Calculated properties

formula	space group	system	method	result
Y2NBi	P4/nmm	(100) surface, 11.3 Å thin film	r²SCAN	calculated bandgap 0.00 eV
LiRbSe	P4/nmm	(100) surface, 6.8 Å thin film	GGA-PBEsol	surface energy 0.39 J m-2
NaAlSe2	C2/m	(001) surface, 16.9 Å film	HISS	electron affinity 3.19 eV
CuCsSe4	P212121	neutral interstitial argon, 48-atom cell, chemical potentials of the pure elements	PET-OMat-S (machine-learned potential)	defect formation enthalpy ΔHf 0.95 eV